First-principles data

Co3RuGeSi3 (R3) was studied in PW91, where its DOS near EF (about ±0.2 eV) equals 0.570 states/eV per atom, its spin polarization near the Fermi level equals -54.00 % and its maximum local spin moment equals 0.307 μB.
Within PW91, LuIn2Al (P4/mmm) (cell parameters taken from LuIn2Ga) (remark: doubtful: the k-mesh, or the interpolation on it, may be too coarse) is found to have a DOS near EF (about ±0.2 eV) of 0.455 states/eV per atom and an average electron speed at the Fermi level of 6.606 10⁵ m/s.
BaMnS3 (P63/mmc) (spins ferromagnetic) was studied in PBEsol+SOC (remark: doubtful), where its DOS near EF (about ±0.2 eV) equals 0.182 states/eV per atom.
alpha-Sn (Fd-3m) (-1.6% uniaxial strain along [001]) was studied in DFT (PBEsol), where its DOS near EF (about ±0.2 eV) equals 0.065 states/eV per atom, its energy relative to the unstrained structure equals 1.267 meV per atom and its tension-positive uniaxial stress equals -0.637 GPa.
TaPdGe (P4/nmm) was studied in vdW-DF-cx, where its DOS near EF (about ±0.2 eV) equals 0.646 states/eV per atom.
Laves phase KBi2 ((001) in-plane biaxial strain of +3.6%, no out-of-plane cell relaxation) was studied in r2SCAN meta-GGA (remark: doubtful), where its DOS near EF (about ±0.2 eV) equals 0.617 states/eV per atom.
Within r2SCAN+SOC, TaNbC2 (P-6m2) (-1.6% equibiaxial strain in (0001)) is found to have a DOS near EF (about ±0.2 eV) of 0.755 states/eV per atom, an average electron speed at the Fermi level of 3.549 10⁵ m/s, an energy relative to the unstrained structure of 12.32 meV per atom and a ⟨σ∥⟩ (tension positive) of -10.86 GPa.
Within DFT (PBEsol), rutile-type RuO2 is found to have a DOS near EF (about ±0.2 eV) of 0.583 states/eV per atom.
YNi2B2C (I4/mmm) (+3% equibiaxial strain in (110)) was studied in DFT (PBEsol), where its DOS near EF (about ±0.2 eV) equals 0.488 states/eV per atom, its energy relative to the unstrained structure equals 22.20 meV per atom and its ⟨σ∥⟩ (tension positive) equals 10.96 GPa.
Within WC, TlInBi2 (P4/mmm) (remark: doubtful: the k-mesh, or the interpolation on it, may be too coarse) is found to have a DOS near EF (about ±0.2 eV) of 0.498 states/eV per atom and an average electron speed at the Fermi level of 6.552 10⁵ m/s.
Within DFT (PBE), Ag4CuNiSn2 (Pm) ((010) in-plane biaxial strain of -3.6%, no out-of-plane cell relaxation) is found to have a DOS near EF (about ±0.2 eV) of 0.350 states/eV per atom.
FeCoPd (P3m1) (uniaxial strain ε = -1% along [0001]) was studied in DFT (PBEsol), where its DOS near EF (about ±0.2 eV) equals 1.174 states/eV per atom, its average electron speed at the Fermi level equals 2.438 10⁵ m/s, its spin polarization near the Fermi level equals -71.07 %, its maximum local spin moment equals 2.704 μB, its energy relative to the unstrained structure equals 0.811 meV per atom and its tension-positive uniaxial stress equals -2.066 GPa.
Within SCAN, ScAuSi (P-6m2) (-1% equibiaxial strain in (0001)) (remark: doubtful: the average over energy may be far from the value at the Fermi level itself, and can even change the other way) is found to have a DOS near EF (about ±0.2 eV) of 0.242 states/eV per atom.
Within DFT (PBE), LiCu2 (I4/mmm) is found to have a DOS near EF (about ±0.2 eV) of 0.308 states/eV per atom.
TaWCN (P4/mmm) was studied in DFT (PBE), where its DOS near EF (about ±0.2 eV) equals 0.509 states/eV per atom and its average electron speed at the Fermi level equals 6.477 10⁵ m/s.
Within DFT (PBEsol), RuZrS4 (Cmmm) (at 2.5 GPa) is found to have a DOS near EF (about ±0.2 eV) of 0.606 states/eV per atom.
Within DFT (PBEsol), TaMoCSi (R3m) (+1.6% equibiaxial strain in (0001)) is found to have a DOS near EF (about ±0.2 eV) of 0.795 states/eV per atom, an average electron speed at the Fermi level of 3.707 10⁵ m/s, an energy relative to the unstrained structure of 4.594 meV per atom and a ⟨σ∥⟩ (tension positive) of 3.383 GPa.
NiMn (R-3m) was studied in DFT (PBEsol) (remark: doubtful), where its DOS near EF (about ±0.2 eV) equals 1.649 states/eV per atom and its average electron speed at the Fermi level equals 2.811 10⁵ m/s.
TiNbRu4IrAl3 (Amm2) (-1.5% biaxial strain in the (100) plane) was studied in vdW-DF-cx (remark: doubtful), where its DOS near EF (about ±0.2 eV) equals 0.397 states/eV per atom.
MoWO5 (I4mm) (at 20 GPa) was studied in DFT (PBEsol), where its DOS near EF (about ±0.2 eV) equals 0.470 states/eV per atom.
Within DFT (PBEsol), VHfCN (R3m) (+2% uniaxial strain along [1-100], other dimensions held) is found to have a DOS near EF (about ±0.2 eV) of 0.462 states/eV per atom, an average electron speed at the Fermi level of 3.940 10⁵ m/s, an energy relative to the unstrained structure of 6.391 meV per atom and a tension-positive uniaxial stress of 10.02 GPa.
Within revPBE, WMoN2 (P3m1) is found to have a DOS near EF (about ±0.2 eV) of 0.685 states/eV per atom, a shear modulus (VRH average) of 66.88 GPa, an E_Hill of 185.6 GPa, a single-crystal elastic constant C11 of 328.6 GPa, a single-crystal elastic constant C12 of 194.7 GPa and a single-crystal elastic constant C13 of 235.6 GPa.
Within r2SCAN meta-GGA, Ba2Ge3 (Imm2) is found to have a DOS near EF (about ±0.2 eV) of 0.502 states/eV per atom.
Within DFT (PBEsol), Pd3Fe (C2/m) is found to have a DOS near EF (about ±0.2 eV) of 0.941 states/eV per atom, an average electron speed at the Fermi level of 3.339 10⁵ m/s, a spin polarization near the Fermi level of -59.73 % and a maximum local spin moment of 3.133 μB. In the lab, Pd3Fe (Cu3Au type, Pm-3m) shows an ordered moment of 3.1 μB (for Fe, atomically ordered, neutron diffraction).